[transition-state theory on r²SCAN+rVV10] a-HfO2 (6.7 OH/nm²), reaction AsH3 → AsH2* + H* (with the H going to the surface's O), 1.19 nm² supercell, gas pressure 10 Pa (remark: this method missed its lab check on sticking probabilities; one patch of a glass that a learned potential made; other bonds change too): activation energy for reaction out of the adsorbed state from the Arrhenius equation at 250 °C = 0.68 eV, log10 of the first-order pre-exponential factor for reaction of the adsorbed species in s⁻¹ at 250 °C = 11.7, log k (base 10, k in s⁻¹) for the surface reaction from the adsorbed state at 250 °C = 5.2, log10 of the backward rate constant (s⁻¹) at 250 °C = 12.7, log10(r_fwd / s⁻¹) per site at 250 °C, reverse reaction neglected = -1.1
[DFT-r2SCAN] amorphous InGaZnO4 of low density (4.75 g/cm³), O atom (bonded to 1 Ga and 2 Zn; to 1 In, 1 Ga and 1 Zn without the defect; 2.35 Å from the defect) at an O vacancy (charge +2; the missing O was bonded to 2 In and 2 Zn; nearest metals Zn at 1.9 Å, Zn at 2.3 Å, In at 2.3 Å, In at 3.0 Å and Zn at 3.3 Å) (remark: not checked against measurements; a learned potential made the glass; the structure isn't a minimum in HSE06; includes a lasting rearrangement of the glass; without the cell's charged background, about 0.2 eV higher per unit of positive charge; with the core hole its sign may differ): O 1s binding energy shift in the initial-state approximation, relative to the O mean in the pristine film = -0.23 eV, initial-state oxygen 1s core-electron binding energy minus that of the same atom without the defect = 0.10 eV
[r²SCAN-D4//ωB97X-D3(BJ)] gas-phase dissociation Ge(allyl)Cl3 → Ge(allyl)Cl2 + Cl (remark: not checked against measurements): bond dissociation energy at 0 K = 3.84 eV
[r²SCAN+rVV10] polar orthorhombic (Pca21) ZrO2 with Lu on 6.25% of the cation sites and compensating vacancies on 1.56% of the O sites, (111) film at +2% biaxial strain, one quasi-random Zr30Lu2O63 cell (remark: not checked against measurements): orientationally averaged static dielectric constant, clamped cell = 28.8, static dielectric constant normal to the film at fixed strain = 27.8, mean optical dielectric constant = 4.96, κ along the long axis a (static, fixed strain) = 22.2, ε_22^S (static) = 29.7, static dielectric constant along the polar c axis at fixed strain = 34.5
[r²SCAN + T-matrix and Boltzmann transport] corundum-type gallium(III) oxide, point defect Zn_Ga, q = -1, defect density 1×10²⁰ cm⁻³, without phonon-carrier scattering (remark: this method missed its lab check on dopants that give free carriers): mean phonon-defect scattering rate at 1.5 THz (mass perturbation only) = 0.00097 ns⁻¹, mean phonon-defect scattering rate at 2 THz (mass perturbation only) = 0.0034 ns⁻¹, mean phonon-defect scattering rate at 3 THz (mass perturbation only) = 0.025 ns⁻¹, mean phonon-defect scattering rate at 4 THz (mass perturbation only) = 0.17 ns⁻¹, mean phonon-defect scattering rate at 6 THz (mass perturbation only) = 0.40 ns⁻¹, mean phonon-defect scattering rate at 8 THz (mass perturbation only) = 0.55 ns⁻¹
[ωB97X-D3(BJ)] gaseous TaH2Cl⁻, quartet, anion of: chlorodihydridotantalum (remark: a ground state's spin is unsure): harm. freq. (mode 1/6, ascending) = 271 cm^-1, harm. freq. (mode 2/6, ascending) = 283 cm^-1, harm. freq. (mode 3/6, ascending) = 306 cm^-1, harm. freq. (mode 4/6, ascending) = 441 cm^-1, harm. freq. (mode 5/6, ascending) = 1578 cm^-1, harm. freq. (mode 6/6, ascending) = 1618 cm^-1
[DFT-r2SCAN] an extra Al atom in amorphous Y2O3, charge +1, Fermi level at mid-gap, mean over cells' lowest sites (remark: not checked against measurements; a learned potential made the glass; charge or spin leaves the guest in some cells; the glass settled further in some cells): incorporation energy with respect to bulk Al = -0.92 eV, formation energy with μ_Al set to the energy of an isolated Al atom = -4.50 eV
[DFT-HSE06] Σ83 (119)[1-10] symmetric tilt grain boundary in diamond-cubic Si (remark: not checked against measurements; a lower structure may exist; may depend on the cell's size): interfacial energy of the grain boundary = 0.591 J m-2
[RPBE on rescaled r²SCAN geometries] molybdenum disilicide [I4/mmm], freestanding 0.68-nm-thick (110)-oriented thin film, 3-layer slab at 300 K, current in the [1-10] direction (remark: not checked against measurements): ballistic conductance per unit width G/W = 5.57 G₀/nm, ballistic electrical conductance divided by cross-section area = 0.630 ×10¹⁵ S/m², ballistic conductance per area normalized to the bulk value = 5.44, σ/σ_bulk in the constant relaxation time approximation with τ = τ_bulk = 4.13
[PBE0-D3(BJ)//ωB97X-D3(BJ)] ClF3 + F channel of gas-phase ClF4 dissociation (remark: not checked against measurements): bond dissociation energy at 0 K = 0.73 eV
[r²SCAN+rVV10//rev-vdW-DF2] RuCl2(CO)2* on Cl-precovered Ru(0001), 5.9 Cl nm⁻², periodic surface cell of 1.02 square nanometres (remark: the same calculation in rev-vdW-DF2 missed its lab check on clean surfaces): formation energy w.r.t. Ru(s) + CH4(g) + H2O(g) + HCl(g) + H2(g) = 2.45 eV, change in adsorbate binding energy from the clean surface (positive = weakened, negative = strengthened) = 2.64 eV
[transition-state theory on ωB97M-V//PBE0-D3(BJ)] gas-phase reaction GaH2(tBu) → GaH3 + Me2C=CH2 (remark: not checked against measurements): log10 k∞ (s⁻¹) at 200 °C = -3.4, log10 k∞ (s⁻¹) at 300 °C = -0.7, log10 k∞ (s⁻¹) at 400 °C = 1.3
[transition-state theory on PBEsol with r²SCAN+rVV10's prefactor] single Mn adatom at a close-packed step of Cu(100) (remark: the same calculation in r2SCAN+rVV10 missed its lab check on barriers): rate constant k(25 °C) per path for descent of the step by hopping = 0.021 s⁻¹, rate constant k(100 °C) per path for descent of the step by hopping = 15 s⁻¹, rate constant k(250 °C) per path for descent of the step by hopping = 29000 s⁻¹, rate constant k(400 °C) per path for descent of the step by hopping = 1.9e+06 s⁻¹
[DFT-r2SCAN] amorphous indium-gallium oxide (1:1 In:Ga), O atom (bonded to 2 In and 2 Ga; 3.65 Å from the defect) at interstitial H (charge +1; as a hydroxyl; nearest metals In at 2.7 Å, In at 2.7 Å, In at 2.7 Å, Ga at 3.0 Å and In at 3.3 Å) (remark: not checked against measurements; a learned potential made the glass; without the cell's charged background, about 0.2 eV higher per unit of positive charge; with the core hole its sign may differ): O 1s binding energy shift in the initial-state approximation, relative to the O mean in the pristine film = 0.24 eV, initial-state oxygen 1s core-electron binding energy minus that of the same atom without the defect = 0.07 eV
[rev-vdW-DF2] *CH3C(CH2)CH2 → *CH3C(CH)CH2 + *H on the Al/Ir-terminated IrAl(110) facet: transition-state C–H bond length for the bond being broken = 1.48 angstrom, modulus of the imaginary harmonic frequency of the transition structure on a rigid slab = 747 cm^-1, net QTAIM charge on the adsorbate in the transition state = -0.45 e, ΔE_ZPE‡ for the forward reaction = -0.15 eV
[ωB97M-V//ωB97X-D3(BJ)] Se⁻ formation from gas-phase SeS⁻ by sulfur atom loss (remark: not checked against measurements): 0 K dissociation energy = 3.61 eV
[optB88-vdW//r²SCAN+rVV10] bare W(110) slab, tetrakis(ethylmethylamido)hafnium adsorbed on a full inhibitor layer of aniline (bound by aniline → C6H6N* + ½ H2; 2.0 per nm²), 1.48 nm² periodic slab model (remark: not checked against measurements): E_ads of the molecule (negative = bound) = -1.29 eV
[transition-state theory on r²SCAN+rVV10] a-Al2O3 (7.2 OH/nm²), reaction [C5H7O2]* + WCl5 → Cl* + [C5H7O2]WCl4 at a full inhibitor layer of acetylacetone (enol) (bound by Hacac + OH* → C5H7O2* + H2O; 3.6 per nm²), 1.11 nm² supercell, gas pressure 10 Pa (remark: not checked against measurements; from a constrained structure, not a true saddle; one patch of a glass that a learned potential made; the slab has a lower form; the true top may be higher; with estimated vibrations): log10 of the net rate per site in s⁻¹ at 250 °C, ignoring competing reactions = -23.9, log10 of the net rate per site in s⁻¹ at 400 °C, ignoring competing reactions = -18.8, log10 of the net rate per site in s⁻¹ at 550 °C, ignoring competing reactions = -15.5
[r²SCAN on HSE06 geometries] monoclinic ZrO2 [P21/c], C on O's site next to a vacancy of O, charge -1, spin 1/2, on the O site with 4 Zr at a mean 2.21 Å and the O site with 3 Zr at a mean 2.09 Å, about C1 symmetry, nucleus: O with 3 Zr at 2.05 to 2.16 Å, 3.6 Å from the atom with the most spin (remark: in a test radical the isotropic part was over 25% off the all-electron value): ¹⁷O A_iso = -10.1 MHz, ¹⁷O anisotropic hfi parameter (A∥ − a)/2 = -2.52 MHz
[CCSD(T)//ωB97X-D3(BJ)] gas-phase ion-pair formation e⁻ + InMe3(C2H4) → InMe3⁻ + C2H4⁺ + e⁻ (remark: not checked against measurements): thermodynamic energy threshold E_thr at 0 K = 10.47 eV
[ωB97M-V/SMD//B3LYP-D4 with no outer waters] aqueous conversion of [Cu(C4H4O5)(H2O)5] (octahedral, doublet, ligand bound by 1 carboxyl O, protonated at alcohol O) to [Cu(C4H4O5)(H2O)2] (square pyramidal, doublet, ligand bound by 1 alcohol OH and 2 carboxyl O, protonated at coordinated alcohol O), balanced by liquid water; ligand, in any protonation state: L-malate (remark: not checked against measurements): standard free energy change ΔG° at 25 °C = -14.1 kJ mol⁻¹
[PBEsol at r²SCAN's lattice] HZO [Pc], H_i-Al_Hf, polar orthorhombic phase, Hf and Zr in alternate (001) planes, charge -2, C1 symmetry, local vibrational mode: the 3rd highest of 3: harmonic frequency calculated in the 96-atom host supercell with one k-point = 1036 cm^-1
[PW6B95-D3(BJ)//ωB97X-D3(BJ)] gas-phase reaction MoOCl4 + cyclo[OSiH2OSiH2OSiH2] → MoO(OSiH2OSiH2OSiH2Cl)Cl3, second reactant: a molecular model of a siloxane ring of three Si; surface modeled: silica (remark: not checked against measurements; the new group bends back onto the metal, which a surface may not allow): ΔH_r(T = 298 K) = -47.6 kJ mol⁻¹
[DFT-r2SCAN] fluorine interstitial (F_i) in a-In-Ga-Zn-O with In:Ga:Zn = 2:1:2, charge -1, as a fluoride ion, with F bonded to Ga at 2.09 Å, Zn at 2.10 Å, In at 2.35 Å (remark: a learned potential made the glass): highest harmonic vibrational frequency of the defect atoms (host fixed) = 377 cm^-1, net Bader charge of that fluorine atom = -0.82 e